First-principles data

| Compound | Space group | Case | Functional | Remark | Result |
|---|---|---|---|---|---|
| amorphous mixed oxide of indium, gallium and zinc in the atomic proportions 1:1:2 | - | H atom (of a hydroxyl; nearest O at 0.967 and 2.64 Å; its O has Zn at 2.00 Å (which has 4 O), Zn at 2.04 Å (4 O), In at 2.39 Å (6 O); H at 2.10 Å) at an O vacancy holding two H (charge +2; as one H on metal and a hydroxyl; the missing O was bonded to 2 In and 2 Zn; nearest metals In at 2.0 Å, Zn at 2.5 Å, In at 2.8 Å, Zn at 3.1 Å and Zn at 3.5 Å) | LAK on r²SCAN geometries | such values missed their lab check, which had only other elements; a learned potential made the glass | quadrupole coupling C_Q of ²H 0.300 MHz; field-gradient asymmetry η 0.03 |
| Pt single atom + 2 V_Se2 (adjacent columns) in free-standing 1H-MoSe2 monolayer | - | initial adsorption site, periodic layer of 77 atoms per supercell | r²SCAN+rVV10 | - | highest filled level relative to the vacuum (on the atom's side) -5.36 eV; lowest empty level relative to the vacuum (on the atom's side) -4.82 eV |
| F atom transfer from adsorbed PF3 to the Si-terminated Mo3Si(110) surface, leaving PF2* | - | - | rev-vdW-DF2 | - | P-F distance in the transition state (breaking bond) 2.01 Å; magnitude of the transition state's imaginary frequency (rigid slab) 178 cm-1; net Bader charge on the adsorbate in the transition state -0.68 e; zero-point correction to the forward barrier -0.04 eV |
| clean (110)-oriented GaAs surface | - | reaction P (adatom) + As (top layer) → P (top layer) + As (adatom) (an adatom's exchange into the top layer), slab model with a 1.35 nm² lateral cell | transition-state theory on HSE06-D3(BJ)//r²SCAN+rVV10 | not checked against measurements; a lower path may exist | log10 of the rate constant of crossing the barrier in s⁻¹ (400 °C) 7.7; log10 of the rate constant of crossing the barrier in s⁻¹ (550 °C) 8.6; log10 of the rate constant of crossing the barrier in s⁻¹ (700 °C) 9.2 |
| gaseous bis(trimethylsilyl)tellurium (Te(SiMe3)2) | - | Te atom (bonded to 2 Si), isolated molecule | RPBE ΔSCF on r²SCAN+rVV10 geometries | its lab check passed, but lacked some of these elements | core-level Te 3d5/2 binding-energy shift (relative to Te bonded to 2 C in gaseous TeEt2) -0.87 eV |
| homoepitaxial Cu adatom on fcc Cu(331) | - | unreconstructed | r²SCAN | not checked against measurements | formation energy (against the bulk) 0.34 eV |
| clean NiSi(010) (Pnma setting, b the shortest axis) | - | surface Ni atom (bonded to 4 Si, and to 2 C of the adsorbate; 0.2 Å above the adsorbate-free surface's top heavy atom) beside intact adsorbed hexafluoroacetylacetone (enol), surface concentration Γ = 0.89 nm⁻² | RPBE ΔSCF on r²SCAN+rVV10 geometries | its lab check passed, but had no case like this; the thin slab distorts; the surface is metastable, as it has a lower form; its calibration, in a metal, may not carry over | core-level Ni 2p3/2 binding energy (from the Fermi level, calibrated to one measured line) 853.45 eV |
| the gas-phase reaction Co(acac)3 + H2 → CoH(acac)2 + Hacac | - | acac: acetylacetonato | PBE0-D3(BJ) | - | magnitude of the transition state's imaginary frequency 303 cm-1; H-H distance in the transition state (breaking bond) 0.758 Å; Co-O distance in the transition state (breaking bond) 3.069 Å; O-H distance in the transition state (forming bond) 1.941 Å; Co-H distance in the transition state (forming bond) 2.297 Å |
| reaction cyclo[C(CH3)(Si)CHCHCHCH]* → (MeCp)* + Si* on Si-terminated PtSi(011) (axes b < a < c) | - | - | optB88-vdW//rev-vdW-DF2 | not checked against measurements | reaction energy (each species adsorbed separately) 0.09 eV |
| borosilicate glass with four B for every 15 Si, containing one interstitial Ga atom | - | total cell charge 0, mean over cells of the lowest-energy site | r²SCAN+rVV10 on r²SCAN geometries | not checked against measurements; the glass is a bond-switching model | solution energy (against bulk Ga) 2.35 eV; solution energy (against a free Ga atom) -0.68 eV |
| clean W(110) surface | - | C atom (in CH3; bonded to 3 H, and to 3 W of the surface) of the adsorbed product of the step AlMe3 → AlMe2* + Me*, surface concentration Γ = 0.88 nm⁻² | RPBE ΔSCF on r²SCAN+rVV10 geometries | not checked against measurements; the product may have lower forms | core-level C 1s binding-energy shift (relative to C bonded to 3 H and Al in gaseous AlMe3, after adding the adsorbate-free surface's work function) -0.18 eV |
| amorphous Al2O3 surface with an OH density of 7.2 nm⁻² | - | reaction SiH4 → SiH3* + H*, 1.11 nm² of surface per supercell | HSE06-D3(BJ)//r²SCAN+rVV10 | not checked against measurements; one patch of a glass that a learned potential made; the slab has a lower form | reaction energy (from the separated reactants to the adsorbed products, with the surface annealed) 0.11 eV |
| amorphous mixed oxide of indium, gallium and zinc in the atomic proportions 3:1:2 | - | In atom (bonded to 5 O; to 6 O without the defect; 2.06 Å from the defect) at an O vacancy (charge +2; the missing O was bonded to 2 In, 1 Ga and 1 Zn; nearest metals In at 2.1 Å, In at 2.3 Å, Ga at 2.4 Å, Zn at 2.9 Å and Ga at 3.3 Å) | LAK on r²SCAN geometries | such values missed their lab check, which had only other elements; a learned potential made the glass; includes a lasting rearrangement of the glass | quadrupole coupling C_Q of ¹¹⁵In 220 MHz |
| wurtzite GaN | - | Ge_N, μ_tot(q = +4) = 1 μB, μ_tot(q = +3) = 2 μB, q = +4 in a metastable atomic configuration | DD-r²SCAN | it has rearranged away from the named sites; one charge is never the lowest (negative U); the same atoms are lower as another defect; the spin is unsure; such values missed their lab check | relaxation energy (charge +4, from the geometry of charge +3) 0.82 eV; relaxation energy (charge +3, from the geometry of charge +4) 1.97 eV |
| NbP | I41md | free-standing 0.66 nm thick (112) film, 6 atomic layers, unlike faces with the top one Nb-terminated, 300 K, current along [11-1] | PBEsol on rescaled r²SCAN geometries | not checked against measurements; functionals differ widely on its moments | ballistic conductance per width (Fermi level shifted by -0.2 eV) 3.19 G₀/nm; ballistic conductance per width (Fermi level shifted by -0.1 eV) 3.88 G₀/nm; ballistic conductance per width (Fermi level shifted by +0.1 eV) 3.06 G₀/nm; ballistic conductance per width (Fermi level shifted by +0.2 eV) 3.12 G₀/nm |
| gas-phase reaction Ni(CO)3(PF3) → Ni(CO)3 + PF3 | - | - | a collision-limit estimate on r²SCAN-D4//PBE0-D3(BJ) | not checked against measurements | log10 of an upper bound on the high-pressure rate constant in s⁻¹ (200 °C) 4.3; log10 of an upper bound on the high-pressure rate constant in s⁻¹ (300 °C) 6.8; log10 of an upper bound on the high-pressure rate constant in s⁻¹ (400 °C) 8.5 |
| Cl/Si(100)-(2×1) (1 ML, one Cl per dimer atom) | - | O atom (in O4Ru; bonded to Ru, and to 2 Si of the surface; O-Ru 2.17 Å, O-surface Si 1.67 to 1.68 Å; one of 2 alike) of reacted RuO4 (split into Ru (on Si) and 4 × O (on Si)), surface concentration Γ = 0.85 nm⁻² | HSE06 ΔSCF on r²SCAN+rVV10 geometries | its lab check passed, but had no case like this; other products may be lower | core-level O 1s binding energy (from the vacuum level of the adsorbate-free surface, calibrated to one measured line) 537.78 eV |
| VRh | P4/mmm | r2SCAN structure | r²SCAN + Boltzmann transport with a constant mean free path | this method missed its lab check; the lattice has imaginary phonons at 295 K in one or more functionals | apparent carrier density from the size of the mean Hall coefficient at 295 K 8.42 ×10²² cm⁻³; Hall mobility at 295 K per nm of mean free path 1.42 cm²/(V s) |
| Si (Fd-3m) with As on 1.85% of the Si sites (9.2×10²⁰ cm⁻³) | - | periodic array of neutral dopants, at the undoped r2SCAN lattice, no spin-orbit coupling | r²SCAN | the same calculation in HSE06 missed its lab check | computed change in the band gap on doping (between the host-like band edges) -0.008 eV |
| Rh(CH2CHCH2)(CH2CHCH)* → Rh(CH2CHCH2)* + CH2CHCH* reaction on silicon-terminated MnP-type RhSi(011) (axes b < a < c) | - | - | rev-vdW-DF2 | this method puts whole depositions too far uphill | reaction energy (each species adsorbed separately) -0.26 eV |
| CH3N(C)CH2CH2NCH2 on Al/Ni-terminated NiAl(110) | - | - | RPBE//rev-vdW-DF2 | the same calculation in rev-vdW-DF2 missed its lab check | formation energy (against CH4(g), NH3(g) and H2(g)) 8.48 eV |
| 4H-SiC(0001), with one OH on each top Si atom | - | Zr atom (in C8H26N4Zr; bonded to 4 N, and to 3 O of the surface) of reacted Zr(NMe2)4 (turned into C8H26N4Zr (with H2 from the slab, on O)), coverage 1.02 per nm² | HSE06 ΔSCF on r²SCAN+rVV10 geometries | not checked against measurements; an idealized termination; other products may be lower; less sure for a transition metal in a compound | core-level Zr 3d5/2 binding-energy shift (relative to Zr bonded to 4 N in gaseous Zr(NMe2)4) 0.99 eV |
| reaction H2O + GeH(OH)2(SiH3) → GeH(OH)3 + SiH4 in aqueous solution | - | 1 mol dm⁻³ in pure water, undissociated forms, no explicit solvent | r²SCAN-D4/SMD//B3LYP-D4 | checked against only a few measurements | Gibbs energy of reaction at 25 °C -39.7 kJ/mol |
| amorphous mixed oxide of indium, gallium and zinc in the atomic proportions 4:1:1 | - | In atom (bonded to 5 O; 3.98 Å from the defect) (the higher in shift of 2 such) at an O vacancy (charge 0; the missing O was bonded to 2 In and 1 Ga; nearest metals In at 1.6 Å, In at 1.8 Å, Ga at 2.8 Å, In at 3.2 Å and In at 3.9 Å) | r²SCAN | not checked against measurements; a learned potential made the glass; includes a lasting rearrangement of the glass; with the core hole its sign may differ | initial-state In 1s binding-energy shift (relative to its element's mean in the defect-free film) 0.45 eV; initial-state In 1s binding-energy shift (relative to the same atom without the defect) 0.15 eV |